Simulation summary

## AcAlF6 (R-3m, no. 166)
DFT-r2SCAN results
field gradient Vzz (Al): -0.39 ×10²¹ V/m²
field gradient's asymmetry (Al): 0.00
quadrupole coupling size (Al): 1.39 MHz
highest NQR line (Al): 0.418 MHz
field gradient Vzz (Ac): 9.84 ×10²¹ V/m²
field gradient's asymmetry (Ac): 0.00

## Al2Ge2O7 (P21/c, no. 14)
DFT-r2SCAN results
field gradient Vzz (Al): -1.62 ×10²¹ V/m²
field gradient's asymmetry (Al): 0.71
quadrupole coupling size (Al): 5.75 MHz
highest NQR line (Al): 1.60 MHz
field gradient Vzz (Ge): -8.18 ×10²¹ V/m²
field gradient's asymmetry (Ge): 0.75